[rev-vdW-DF2] Hf(NH3)Cl3 adsorbed on Hf/N-terminated HfN(100): shortest bond from adsorbate Hf to surface N = 2.18 Å, shortest bond from adsorbate Hf to surface Hf = 3.07 Å, shortest bond from adsorbate Cl to surface Hf = 2.59 Å, longest Hf-Cl bond length within the adsorbate = 2.59 Å, Hf-N bond length within the adsorbate = 2.34 Å, longest N-H bond length within the adsorbate = 1.03 Å
[LAK on r2SCAN geometries] amorphous In-Ga-Zn oxide (In:Ga:Zn = 5:1:6), O atom (bonded to 1 In and 3 Zn; 2.86 Å from the defect) at interstitial H (charge -1; as a hydroxyl; nearest metals Zn at 2.3 Å, Zn at 2.4 Å, Zn at 2.5 Å, In at 2.5 Å and Zn at 2.8 Å) (remark: such values missed their lab check; a learned potential made the glass; it may ionize in a larger cell; metals trap two of the electrons, and in HSE06 such forms are almost never as stable as charge +1): quadrupole coupling C_Q of ¹⁷O = 2.27 MHz
[HSE] In vacancy with 2 added H atoms near the amorphous HfO2/amorphous In2O3 interface, at a depth of 3.0 Å in amorphous In2O3 from interface 1 (remark: one site in one model): net spin moment (charge state -1) = 0.00 μB
[rev-vdW-DF2] pristine Al(111), ordered monolayer of the phosphonic acid C18H39O3P (R-PO(OH)2 → RPO3H* + ½ H2, R = octadecyl), packing density 4.15 molecules/nm², 2 per supercell: number of gauche bonds in the tails = 0 per cell, mean number of bonds to the surface = 2 per molecule, mean bond length from the molecule's O to the surface's Al = 1.96 Å
[RPBE//r2SCAN+rVV10] fluorinated anatase TiO2(101) (10.3 F nm⁻²), reaction Ti(NMe2)3* + F* → Ti vacancy + TiF(NMe2)3(g) at a top Ti atom (originally bonded to 4 O and 2 F), 1.16 nm^2 surface supercell (remark: not checked against measurements; a state may be metastable): desorption energy of the etch product = -0.04 eV
[DD-r2SCAN] cubic diamond (carbon), B–vacancy complex (B_{C}–V_{C}), total spin moment of 1 μB in the -2 charge state and 0 μB in the -3 charge state (remark: the pair isn't bound at some charges; an unsure charge correction; such values missed their lab check): relaxation energy (charge -2, from the geometry of charge -3) = 0.21 eV, Huang Rhys factor (charge -2, from the geometry of charge -3) = 3.1, effective phonon energy (charge -2, along the -2/-3 configuration coordinate) = 67 meV, relaxation energy (charge -3, from the geometry of charge -2) = 0.18 eV, Huang Rhys factor (charge -3, from the geometry of charge -2) = 2.9, effective phonon energy (charge -3, along the -2/-3 configuration coordinate) = 60 meV
[HSE06 on r2SCAN geometries] amorphous indium-gallium oxide (1:2 In:Ga), Ga atom (bonded to 5 O; to 4 O without the defect; 3.68 Å from the defect) at interstitial H (charge -1; as H on metal; nearest metals Ga at 1.8 Å, In at 2.1 Å, In at 2.4 Å, In at 3.3 Å and Ga at 3.5 Å) (remark: such values missed their lab check; a learned potential made the glass; usually not the lowest form at this charge; includes a lasting rearrangement of the glass): quadrupole coupling C_Q of ⁷¹Ga = 23.2 MHz
[RPBE on r2SCAN geometries] niobium disilicide [P6222], Al impurity, chemical potentials bounded by the elemental phases or spontaneous vacancy formation, competing compounds not considered (remark: not checked against measurements): equilibrium activation energy of diffusion as an interstitial, from its most stable site (Nb-rich) = 4.60 eV, equilibrium activation energy of diffusion as an interstitial, from its most stable site (Si-rich) = 3.81 eV
[PBEsol ΔSCF on r2SCAN geometries] sapphire (aluminium oxide), Y–H complex (Y_{Al}–H_{i}), charge -1, atom: Y with 1 H at 1.83 Å and 6 O at 2.10 to 2.27 Å, part of the defect (remark: such values missed their lab check, which had only other elements): core-level Y 3d binding-energy shift (relative to Y on Al's site at charge 0) = -1.51 eV
[binary-encounter-Bethe (BEB) theory on G0W0 levels//ωB97X-D3(BJ)] gaseous GeF2Br2, name: dibromodifluorogermane (remark: not checked against measurements): total electron-impact ionization cross section at 12 eV = 0.0405 Å², total electron-impact ionization cross section at 15 eV = 1.36 Å², total electron-impact ionization cross section at 20 eV = 4.12 Å², total electron-impact ionization cross section at 30 eV = 8.13 Å², total electron-impact ionization cross section at 50 eV = 11.5 Å², total electron-impact ionization cross section at 70 eV = 12.3 Å²
[HSE06 on r2SCAN geometries] amorphous 1:1:2 indium-gallium-zinc oxide, O atom (bonded to 2 In, 1 Ga and 1 Zn at 1.88 to 2.61 Å), defect-free quenched configuration #8 (remark: such values missed their lab check; a learned potential made the glass): quadrupole coupling C_Q of ¹⁷O = 3.22 MHz
[DD-PBE0] N on O's site in amorphous Ga-Zn oxide (Ga:Zn = 1:2), at an O site originally bonded to Ga at 1.89 Å, Ga at 1.95 Å, Zn at 2.09 Å, Zn at 2.15 Å, Fermi level at the conduction band minimum, against ½N2 and ½O2 (remark: a learned potential made the glass; not checked against measurements, and a related check on crystals missed; a single hole may be bound too weakly; one site in one model; may include the glass's own relaxation): formation energy (charge 0) = 4.35 eV
[GGA-PBEsol] a single Y adatom on Pd(100): distance to the nearest Pd atom (at the easiest hop's saddle) = 2.41 Å, height above the clean surface's outermost atom (at the easiest hop's saddle) = 1.82 Å, Bader charge (at the easiest hop's saddle) = 1.45 e, magnitude of its Hirshfeld spin moment (at the easiest hop's saddle) = 0.00 μB
[HSE06 on r2SCAN geometries] amorphous indium-zinc oxide (1:2 In:Zn), O atom (bonded to 1 In and 3 Zn at 1.90 to 2.32 Å), defect-free quenched configuration #7 (remark: such values missed their lab check; a learned potential made the glass): quadrupole coupling C_Q of ¹⁷O = 3.11 MHz
[rev-vdW-DF2] adsorbed AlCl3 on the aluminum-terminated (110) surface of Al3Ta already bearing 3.6 N(CH3)2 per square nanometer, cell cross-section 1.4 nm^2 (remark: this method missed its lab check on clean surfaces): adsorption energy (negative if bound) = -1.78 eV, change in adsorption energy from the clean surface (positive if weaker) = 0.54 eV
[PBEsol on HSE06 geometries] aluminium nitride, B–Mg complex (B_{Al}–Mg_{Al}), charge +1, spin 1, about Cs symmetry, nucleus: Mg with 4 N at 1.99 to 2.35 Å, part of the defect, 2.88 Å from the atom with the most spin (remark: the isotropic part lacks core polarization): isotropic ²⁵Mg hyperfine coupling a = 1.95 MHz, axial ²⁵Mg hyperfine coupling b (A∥ = a + 2b) = -0.51 MHz